Within DFT-r2SCAN, an O atom (bonded to 1 In, 1 Ga and 1 Zn; 2.42 Å from the defect) at an O vacancy (charge +2; the missing O was bonded to 1 In, 1 Ga and 1 Zn; nearest metals In at 2.3 Å, Zn at 2.4 Å, Ga at 2.8 Å, In at 3.1 Å and Ga at 3.4 Å) in InGaZnO4 (amorphous, low density, 5.24 g/cm³) (remark: not checked against measurements; a learned potential made the glass; without the cell's charged background, about 0.2 eV higher per unit of positive charge; with the core hole its sign may differ) is found to have an initial-state O 1s binding energy relative to the average for oxygen in the defect-free film of 0.18 eV and an O 1s BE shift (initial state only, same atom, defective minus pristine) of 0.64 eV.